DFT results

Ag$_3$Te$_2$Se (Immm, orthorhombic); r²SCAN; wavelength (dip in reflectance): 450 nm; reflectance (dip in reflectance): 3 %
Ac$_2$IF$_5$ (Immm, orthorhombic); r2SCAN shifted to the HSE06 gap; refractive index at 589 nm (along a): 1.77; refractive index at 589 nm (along b): 1.71; refractive index at 589 nm (along c): 1.81
Sr3HfTi2O9 (P-3m1); r²SCAN; shear modulus: 113 GPa; Young's modulus: 282 GPa; Poisson ratio: 0.24; density: 6.00 g/cm³; hydrostatic bulk modulus: 182 GPa; universal anisotropy index: 0.04
Sr2GaTaO6 (I4/m); r²SCAN; electrons per atom (filled shells, O 2p): 5.1; band centre from the valence band top (filled shells, O 2p): -2.05 eV
Cs$_4$RbNp$_3$O$_{12}$ (Immm, orthorhombic); r²SCAN; formation energy: -2.66 eV/atom
K$_3$Tl$_3$SnBr$_8$ (R$\bar{3}$m, rhombohedral); HSE; computed least direct gap: 3.73 eV; computed band gap with spin-orbit coupling: 3.53 eV; computed least direct gap with spin-orbit coupling: 3.58 eV
Ca4RuIr2 (C2/m); r²SCAN; states at the Fermi level: 0.26 per eV per atom
ZrRh$_2$Pt (P4/mmm, tetragonal); r²SCAN; interband ε2 (0.5 eV): 9.7; interband ε2 (0.75 eV): 37; interband ε2 (1 eV): 39; interband ε2 (1.25 eV): 31; interband ε2 (1.5 eV): 27; interband ε2 (2 eV): 16